Calculated properties

HSE06 on r2SCAN geometries predicts that a Zn atom (neighbours O at 1.93, 1.96 and 2.11 Å; H at 1.70 Å; nearest metal Zn at 2.62 Å; 1.7 Å from the defect) at interstitial H (charge -1; as H on metal; nearest metals Zn at 1.7 Å, Zn at 1.7 Å, Zn at 2.1 Å, In at 3.4 Å and Zn at 3.5 Å) in indium zinc oxide (amorphous, 1 In per 1 Zn) (remark: such values missed their lab check; a learned potential made the glass; usually not the lowest form at this charge; includes a lasting rearrangement of the glass; the sign means little, as η is near 1) has a C_Q (e²qQ/h) of ⁶⁷Zn of 14.3 MHz and an EFG asymmetry parameter η of 0.94.
HSE06 on r2SCAN geometries gives a Zn atom (bonded to 4 O and 1 H; to 5 O without the defect; 1.79 Å from the defect) at an O vacancy holding one H (charge +1; as H on metal; the missing O was bonded to 1 In, 1 Ga and 2 Zn; nearest metals Zn at 1.9 Å, Zn at 1.9 Å, In at 2.2 Å, Ga at 2.5 Å and Ga at 3.6 Å) in amorphous indium gallium zinc oxide with an atomic ratio of In:Ga:Zn = 1:4:1 (remark: such values missed their lab check; a learned potential made the glass) a C_Q (e²qQ/h) of ⁶⁷Zn of -20.1 MHz.